Computed values

crystal, space group, system, functional, remark, result
cubic Ni3PdCd8, Pm-3m, on the lattice of Ni3PdIn8, MACE-MPA-0 (machine-learned potential), without LO-TO splitting, ω_max(Γ) 151 1/cm
hexagonal La2YScO6, P-6m2, -, DFT-r2SCAN, -, conduction-band effective mass 0.56 m0